Computed values

Task: estimate the vdW-DF-C09 result for CaPbSn2O6 (P4/mmm).
Answer: computed smallest direct gap 2.159 eV

Task: estimate the HSE03 result for Ba<sub>2</sub>ZrTiO<sub>6</sub> (barium zirconium titanium oxide) (No. 25) (under 3 GPa pressure).
Answer: computed smallest direct gap 4.039 eV

Task: estimate the HSEsol result for Sn3As4 (I-43d) (remark: doubtful: the step to a band edge, which was taken from another method's bands, may not hold here).
Answer: computed smallest direct gap 0.520 eV

Q: What does DFT-r2SCAN give for ScInN2 (P4/mmm) (-3% uniaxial strain along [110])?
A: The computed smallest direct gap is 1.391 eV.

Task: estimate the GW (G0W0 from PBE) result for Mg<sub>2</sub>ZrTiS<sub>6</sub> (magnesium zirconium titanium sulfide) (No. 146).
Answer: computed smallest direct gap 2.450 eV

Q: What does DFT-PBEsol give for anatase titania (No. 141) (-1% biaxial strain parallel to (100))?
A: The computed smallest direct gap is 2.445 eV.
In experiments on unstrained TiO2 (anatase, I41/amd), the smallest direct gap is 3.5 eV.

Q: What does optB88-vdW give for Y<sub>6</sub>ScGaN<sub>8</sub> (yttrium scandium gallium nitride) (No. 166)?
A: The computed smallest direct gap is 0.904 eV.

Q: What does DFT (LDA) give for NaSH (Pbcm)?
A: The computed smallest direct gap is 3.074 eV.